Simulation summary

## EuPd2Si2 (space group I4/mmm, no. 139)
PW91 results
highest spin magnetic moment among all atomic sites: 6.954 Bohr magnetons

## ordered Mg0.5Zn0.5O(11-20) (space group P3m1, no. 156), 4.9 Å film
r²SCAN+rVV10 results
CBM depth below vacuum: 3.17 eV

## Ti3In (space group Imm2, no. 44)
DFT (PBEsol) results
ρ_calc: 6.080 g cm⁻³
average nearest-neighbor distance ⟨dNN⟩: 2.890 Å
lattice constant a: 2.933 Å
cell parameter along the b axis: 9.531 Å
c lattice constant: 5.050 Å
mean Ti–neighbor distance (12 nearest neighbors): 2.924 Å

## GeSb2Se4 (space group R3m, no. 160), ultrathin sheet, 2 layers
rev-vdW-DF2 results
remark: doubtful
electron work function: 5.80 eV

## Mg2ZnO3 (space group P-3m1, no. 164), Mg-site Na (NaMg), 1 in 8
r2SCAN meta-GGA results
net spin magnetic moment per cell: 1 Bohr magnetons
highest spin magnetic moment among all atomic sites: 0.169 Bohr magnetons

## Al3As2Sb(11-20) (space group P3m1, no. 156), 8.3 Å film
DFT (PBE) results
computed min. direct gap: 1.194 eV

## ordered Sn0.5Si0.5O2 (space group C2221, no. 20)
DFT (PBEsol) results
lattice constant a: 7.208 Å
cell parameter along the b axis: 7.237 Å
c lattice constant: 7.474 Å
ρ_calc: 3.591 g cm⁻³
average nearest-neighbor distance ⟨dNN⟩: 1.688 Å
minimum distance between any two atoms: 1.636 Å

## Al2Cu(010) (space group Cmcm, no. 63), 5.8 Å film
DFT (PBEsol) results
electron work function: 4.49 eV

## CoAl2(11-20) (space group P-3m1, no. 164), 6.9 Å film
DFT (PBEsol) results
average nearest-neighbor distance ⟨dNN⟩: 2.374 Å
separation of the film's two opposite outermost atomic planes: 5.598 Å
minimum distance between any two atoms: 2.328 Å

## CrMnB8(100) (space group C2/m, no. 12), 5.4 Å film
DFT (PBE) results
electron work function: 5.24 eV

## TaNb2C3(010) (space group Immm, no. 71), 6.7 Å film
DFT (PBEsol) results
γ_surf: 1.76 J m⁻²

## Ga3PAsSb (space group P3m1, no. 156), neutral As vacancy (VAs), 24-atom cell
DFT-LDA results
electronic density of states near the Fermi level (within about 0.4 eV): 0.222 states/eV per atom

## VMnB2(010) (space group Amm2, no. 38), 4.5 Å film
MACE-MPA-0 (machine-learned potential) results
γ_surf: 3.24 J m⁻²

## β-CuGaO2(100), 10.7 Å film
DFT (PBEsol) results
CBM depth below vacuum: 4.80 eV

## ZnSe (space group P4/nmm), sheet, 2 layers
PBE+D3 results
ionization potential (IP): 5.76 eV
measured: ZnSe (phase not stated): ionisation energy 6.82 eV (photothreshold)

## ordered Ga0.5Al0.5P0.5As0.5(11-20) (space group P3m1, no. 156), 9.8 Å film
HSE06@PBE results
computed energy gap: 2.05 eV

## TiNbCuAl5 (space group P4/mmm, no. 123), neutral Cu vacancy (VCu), 32-atom cell
r2SCAN meta-GGA results
average outward relaxation of the first-neighbor shell around the defect: -0.002 Å
maximum host-atom displacement Δr_max: 0.060 Å

## TaVN2(100) (space group Imm2, no. 44), 4.3 Å film
r2SCAN meta-GGA results
electron work function: 4.05 eV

## TaWN2 (space group Pmm2), Bi substituting for Ta (site 2 of 2), 1 in 6
r2SCAN meta-GGA results
electronic density of states near the Fermi level (within about 0.4 eV): 0.329 states/eV per atom

## MoSTe (space group R3m, no. 160), ultrathin sheet, 4 layers
PBE+D3(BJ) results
remark: doubtful
electron work function: 5.80 eV

## rock-salt ScN (space group Fm-3m), (001) surface, 6.8 Å film
DFT (PBE) results
γ_surf: 1.19 J m⁻²

## ordered In0.125Ga0.625Al0.25N (space group I-4m2, no. 119), neutral Li interstitial (Li_i), 32-atom cell, from the pure elements
DFT (PBEsol) results
E_f: 1.71 eV

## VPtSi(110) (space group F-43m, no. 216), 6.2 Å film
DFT (PBE) results
remark: doubtful
average nearest-neighbor distance ⟨dNN⟩: 2.457 Å
separation of the film's two opposite outermost atomic planes: 4.141 Å
minimum distance between any two atoms: 2.395 Å

## Sc2Ge2S5 (space group P-3m1, no. 164), ultrathin sheet, 2 layers
rev-vdW-DF2 results
mh* (harmonic average over directions): 0.754 m_e

## MgScGaO4(11-20) (space group R3m, no. 160), 6.6 Å film
DFT (PBE) results
CBM depth below vacuum: 2.36 eV

## α-SnS (space group Pnma), Br substituting for S, under +2.4% of biaxial strain in the (100) plane, 1 in 16
r²SCAN+rVV10 results
computed largest eigenvalue gap in the neighborhood of the Fermi level: 1.402 eV
computed energy of the lowest unoccupied state relative to the highest occupied state: 0.000 eV
measured: undoped SnS (orthorhombic, Pnma): band gap 1.11 eV (single crystal, 77 K, indirect, optical absorption)

## Mg3Au (space group P63/mmc), (0001) surface, 17.0 Å film
DFT (PBE) results
remark: doubtful: it includes the strain energy of another functional's geometry
γ_surf: 0.87 J m⁻²

## InGaAlAs3 (space group Imm2, no. 44)
HSE06@PBE results
computed min. direct gap: 0.956 eV

## K2Sn2CTe (space group P3m1, no. 156)
optB86b-vdW results
remark: doubtful: it includes the strain energy of another functional's geometry
enthalpy of formation: 0.20 eV/atom

## HfTiN (space group Cmmm, no. 65), neutral N vacancy (VN) (next to 2 Hf and 4 Ti), 24-atom cell
DFT (PBE) results
electronic density of states near the Fermi level (within about 0.4 eV): 0.563 states/eV per atom

## Ga3PAs2 (space group P63mc, no. 186)
HSE06@PBE results
computed largest eigenvalue gap in the neighborhood of the Fermi level: 1.531 eV
computed energy of the lowest unoccupied state relative to the highest occupied state: 1.531 eV

## Ge2Si7C3 (space group Cm, no. 8), Ge-site As (AsGe) (4-fold site), 1 in 6
r2SCAN meta-GGA results
computed energy of the lowest unoccupied state relative to the highest occupied state: 0.000 eV